Computed values

Calculations on [Ni(C$_{2}$H$_{6}$NO)(H$_{2}$O)$_{4}$]⁺(aq) (octahedral, triplet, ligand bound by 1 alcohol O and 1 amine N; ligand, in any protonation state: ethanolamine) with B3LYP-D4/C-PCM with no outer waters yield a bond length from Ni to the ligand's alcohol O of 1.992 Å, a bond length from Ni to the ligand's amine N of 2.080 Å, a shortest bond length from Ni to water of 2.141 Å and a longest bond length from Ni to water of 2.151 Å.